crystal & system & functional & remark & fraction of the conduction band edge state on cerium [%] & spin splitting at the bottom of the conduction band (E$_{minority}$ − E$_{majority}$) [eV] \\
\hline
ZnO:Ce (P63mc, [Ce] = 1.2×10²¹ cm⁻³, 2.78% of Zn sites) & periodic array of neutral dopants, at the undoped r2SCAN lattice, site symmetry m, no spin-orbit coupling & r2SCAN meta-GGA & not checked against measurements; another form is close in energy, and other methods may prefer it & 1.7 & 0.010 \\